Formula & Case & Theory & Remark & Result \\
\hline
amorphous In-Ga-Zn oxide (In:Ga:Zn = 3:2:1) & O atom (bonded to 2 In and 1 Ga at 1.80 to 2.17 Å), defect-free, quenched sample 1 & HSE06 on r2SCAN geometries & such values missed their lab check; a learned potential made the glass & ¹⁷O NMR quadrupolar coupling parameter C_Q 5.95 MHz \\
gas-phase dissociation In(EtCp)Me → In(EtCp) + CH3 & - & ωB97M-V//ωB97X-D3(BJ) & not checked against measurements & BDE at 0 K 0.24 eV \\